Simulation summary

RbAgScCl₆ (C2); r2SCAN+rVV10; energy above the convex hull 62 meV atom⁻¹; atomisation energy per atom 3.60 eV atom⁻¹; volumetric mass density 2.80 g cm⁻³
ScHfTi (Cmcm); r2SCAN; Fermi-level DOS including spin-orbit effects 0.87 per eV per atom; spin-orbit-corrected cohesive energy E_coh 4.85 eV atom⁻¹
RbC₂O₂ (C2/m); r2SCAN shifted to the HSE06 gap; refractive index at 589 nm at 43° to the c axis 1.45; principal refractive index at 589 nm (40° from a) 1.89; index of refraction for b-polarized light (589 nm) 1.90
U₃O₇S (Pm); r2SCAN+U; me*[001] 27 m₀